Measurements on NiSi2 (Fm-3m) find a formation enthalpy of -87 kJ/mol. When NiSi2 (P4/mmm) is calculated with rVV10, the formation energy is -0.07 eV/atom.
When WGaS4 (C2/m) is calculated with SevenNet-0 (machine-learned potential), the formation energy is -0.50 eV/atom.